{"formula": "amorphous Ga-Zn oxide (Ga:Zn = 2:1)", "case": "O atom (bonded to 2 Ga and 1 Zn; 3.34 Å from the defect) at an O vacancy (charge +2; the missing O was bonded to 3 Ga and 1 Zn; nearest metals Ga at 2.4 Å, Ga at 2.4 Å, Ga at 2.5 Å, Zn at 2.7 Å and Zn at 3.0 Å)", "xc": "r2SCAN", "remark": "not checked against measurements; a learned potential made the glass; includes a lasting rearrangement of the glass; without the cell's charged background, about 0.2 eV higher per unit of positive charge; with the core hole its sign may differ", "ΔEB(O 1s, initial state) with respect to the pristine-film O average [eV]": 0.41, "initial-state O 1s core-level shift (CLS) from the same atom's binding energy in the pristine structure [eV]": 0.38}
{"formula": "amorphous oxide with a metal composition of In:Ga:Zn = 1:3:6", "case": "O atom (bonded to 1 In, 1 Ga and 1 Zn; 2.72 Å from the defect) at an O vacancy (charge +2; the missing O was bonded to 1 In and 3 Zn; nearest metals Zn at 2.0 Å, Zn at 2.0 Å, In at 2.4 Å, Zn at 2.5 Å and Zn at 2.9 Å)", "xc": "r2SCAN", "remark": "not checked against measurements; a learned potential made the glass; without the cell's charged background, about 0.2 eV higher per unit of positive charge; with the core hole its sign may differ", "ΔEB(O 1s, initial state) with respect to the pristine-film O average [eV]": 0.37, "initial-state O 1s core-level shift (CLS) from the same atom's binding energy in the pristine structure [eV]": 0.25}
{"formula": "amorphous In-Ga-Zn oxide (In:Ga:Zn = 3:1:2)", "case": "O atom (neighbours Ga at 1.83 Å (which has 4 O), Zn at 1.90 Å (4 O), In at 2.15 Å (5 O); 3.08 Å from the defect) at interstitial H (charge -1; as H on metal; nearest metals Zn at 1.6 Å, Zn at 1.8 Å, Zn at 3.0 Å, Zn at 3.6 Å and Ga at 3.7 Å)", "xc": "r2SCAN", "remark": "not checked against measurements; a learned potential made the glass; usually not the lowest form at this charge; includes a lasting rearrangement of the glass; without the cell's charged background, about 0.2 eV higher per unit of positive charge; with the core hole its sign may differ", "ΔEB(O 1s, initial state) with respect to the pristine-film O average [eV]": 0.01, "initial-state O 1s core-level shift (CLS) from the same atom's binding energy in the pristine structure [eV]": -0.58}
{"formula": "a-Ga2O3", "case": "O atom (bonded to 3 Ga; 3.10 Å from the defect) at an O vacancy (charge 0; the missing O was bonded to 3 Ga; nearest metals Ga at 1.6 Å, Ga at 1.8 Å, Ga at 2.1 Å, Ga at 3.1 Å and Ga at 3.3 Å)", "xc": "r2SCAN", "remark": "not checked against measurements; a learned potential made the glass; with the core hole its sign may differ", "ΔEB(O 1s, initial state) with respect to the pristine-film O average [eV]": 0.38, "initial-state O 1s core-level shift (CLS) from the same atom's binding energy in the pristine structure [eV]": -0.28}
{"formula": "amorphous oxide with a metal composition of In:Ga:Zn = 2:1:2", "case": "O atom (bonded to 2 In, 1 Ga and 1 Zn; 3.69 Å from the defect) at interstitial H (charge -1; as a hydroxyl; nearest metals Zn at 2.6 Å, In at 2.6 Å, In at 2.9 Å, In at 2.9 Å and In at 3.0 Å)", "xc": "r2SCAN", "remark": "not checked against measurements; a learned potential made the glass; it may ionize in a larger cell; metals trap two of the electrons, and in HSE06 such forms are almost never as stable as charge +1; without the cell's charged background, about 0.2 eV higher per unit of positive charge; with the core hole its sign may differ", "ΔEB(O 1s, initial state) with respect to the pristine-film O average [eV]": 0.55, "initial-state O 1s core-level shift (CLS) from the same atom's binding energy in the pristine structure [eV]": 0.10}
{"formula": "amorphous oxide with a metal composition of In:Ga:Zn = 3:2:1", "case": "O atom (bonded to 3 In and 1 Zn; 2.48 Å from the defect) at an O vacancy (charge +2; the missing O was bonded to 1 In, 1 Ga and 2 Zn; nearest metals Ga at 2.3 Å, Zn at 2.3 Å, Zn at 2.5 Å, In at 2.6 Å and Zn at 3.1 Å)", "xc": "r2SCAN", "remark": "not checked against measurements; a learned potential made the glass; without the cell's charged background, about 0.2 eV higher per unit of positive charge; with the core hole its sign may differ", "ΔEB(O 1s, initial state) with respect to the pristine-film O average [eV]": 0.20, "initial-state O 1s core-level shift (CLS) from the same atom's binding energy in the pristine structure [eV]": 0.48}
{"formula": "amorphous Ga-Zn oxide (Ga:Zn = 1:5)", "case": "O atom (bonded to 4 Zn; 3.07 Å from the defect) at interstitial H (charge -1; as H on metal; nearest metals Zn at 1.7 Å, Zn at 1.8 Å, Zn at 2.8 Å, Zn at 3.3 Å and Zn at 3.4 Å)", "xc": "r2SCAN", "remark": "not checked against measurements; a learned potential made the glass; usually not the lowest form at this charge; without the cell's charged background, about 0.2 eV higher per unit of positive charge; with the core hole its sign may differ", "ΔEB(O 1s, initial state) with respect to the pristine-film O average [eV]": -0.42, "initial-state O 1s core-level shift (CLS) from the same atom's binding energy in the pristine structure [eV]": 0.03}
{"formula": "amorphous Ga-Zn mixed oxide with a molar Ga-to-Zn ratio of 1:2", "case": "O atom (bonded to 1 Ga and 3 Zn; 2.73 Å from the defect) at an O vacancy holding two H (charge 0; as two H on metals; the missing O was bonded to 1 Ga and 3 Zn; nearest metals Zn at 2.0 Å, Ga at 2.2 Å, Zn at 2.3 Å, Zn at 2.3 Å and Ga at 3.3 Å)", "xc": "r2SCAN", "remark": "not checked against measurements; a learned potential made the glass; with the core hole its sign may differ", "ΔEB(O 1s, initial state) with respect to the pristine-film O average [eV]": 0.22, "initial-state O 1s core-level shift (CLS) from the same atom's binding energy in the pristine structure [eV]": 0.04}